Simulation summary

[BEEF-vdW] Zr2TiCo2Si3 (zirconium titanium cobalt silicide) in Cmc21 (remark: doubtful: it includes the strain energy of another functional's geometry): mixing energy relative to Zr3Co2Si3 and Ti3Co2Si3 in the Cmcm structure = 11.27 meV/atom